MACE-MPA-0 (machine-learned potential) predicts that ZnNiCo2Sc4 (R-3m, #166) has a bulk elastic modulus of 105 GPa. GGA-PBEsol predicts that CsRbPdC2 (P3m1) has a bulk elastic modulus of 34 GPa. HSE predicts that ordered Mg0.25Cd0.5Hg0.25S (P3m1, #156) (at the lattice parameters of MgCd2HgSe4) has a bulk elastic modulus of 31 GPa. vdW-DF-cx predicts that KCl2 (C2/m, #12) has a bulk elastic modulus of 13 GPa. GGA-PBEsol gives Cu2LaO4 (I41/a, #88) a bulk elastic modulus of 156 GPa. PET-MAD-S 1.6 (machine-learned potential) gives Li2SnF6 (lithium hexafluorostannate) (R3, #146) a bulk elastic modulus of 37 GPa. MACE-MPA-0 (machine-learned potential) gives Ni2FeMg5O8 (P4/mmm, #123) (remark: not the ground state) a bulk elastic modulus of 136 GPa. PET-OMat-S (machine-learned potential) gives ordered Mg0.4Cd0.4Zn0.2S (Imm2, #44) a bulk elastic modulus of 56 GPa. SevenNet-l3i5 (machine-learned potential) gives RuPt (R-3m, #166) a bulk elastic modulus of 282 GPa. GGA-PBEsol gives GaNi4Pt4 (I4/mmm, #139) a bulk elastic modulus of 243 GPa. PET-OMAD-S (machine-learned potential) predicts that Al3Ga3InP7 (R3m, #160) has a bulk elastic modulus of 78 GPa. MACE-MPA-0+D3(BJ) (machine-learned potential) predicts that Ca2CrVO6 (C2/m) has a bulk elastic modulus of 162 GPa. PET-OMat-S (machine-learned potential) gives In2AlMnEu (P4/mmm, #123) a bulk elastic modulus of 58 GPa. MACE-MPA-0 (machine-learned potential) predicts that La6SbBi5 (C2/m, #12) has a bulk elastic modulus of 48 GPa. PET-OMat-S (machine-learned potential) predicts that Cd5BeTe6 (P3m1, #156) has a bulk elastic modulus of 37 GPa. EAM (force field) gives WTa5Al2 (P-4m2) a bulk elastic modulus of 171 GPa. GGA-PBEsol gives Ti3TaO8 (R-3, #148) a bulk elastic modulus of 256 GPa. SevenNet-0 (machine-learned potential) predicts that MoMn3Nb2 (R-3m, #166) has a bulk elastic modulus of 196 GPa. HSE predicts that Al3Ir4Fe (P4/mmm, #123) has a bulk elastic modulus of 253 GPa. PET-OMat-S (machine-learned potential) predicts that Pd2Co3Si5 (P4/mmm, #123) (at the lattice parameters of Co3Ni2Si5) has a bulk elastic modulus of 296 GPa. SevenNet-l3i5 (machine-learned potential) gives HgMn5Se3Te3 (P3m1, #156) a bulk elastic modulus of 39 GPa. GGA-PBEsol gives Pb5Ba (P6/mmm, #191) a bulk elastic modulus of 38 GPa. PET-OMat-S (machine-learned potential) predicts that FeRuNaP2 (I-4m2, #119) has a bulk elastic modulus of 84 GPa. r²SCAN gives In4AgCu2 (R-3m, #166) a bulk elastic modulus of 71 GPa. PET-OMat-S (machine-learned potential) predicts that Bi2NiV6 (P-62m, #189) has a bulk elastic modulus of 103 GPa. SevenNet-l3i5 (machine-learned potential) predicts that PtNb2Zr3 (Cmmm, #65) has a bulk elastic modulus of 130 GPa. MACE-MPA-0 (machine-learned potential) gives Ti5C4O (R-3m, #166) a bulk elastic modulus of 243 GPa. vdW-DF2 gives SrPb2Te3 (P-3m1) a bulk elastic modulus of 36 GPa. MACE-MPA-0+D3(BJ) (machine-learned potential) predicts that Sn2As2Se5 (P-3m1, #164) has a bulk elastic modulus of 38 GPa. r²SCAN+D3(BJ) predicts that SnTa2TiS8 (P2/m, #10) (at the lattice parameters of TiTa2VS8) has a bulk elastic modulus of 60 GPa. PET-OMat-S (machine-learned potential) predicts that Nb5TaC3N3 (P3m1) has a bulk elastic modulus of 290 GPa. GGA-PBEsol predicts that Ga4RhLa2Ge2 (I4/mmm, #139) has a bulk elastic modulus of 84 GPa.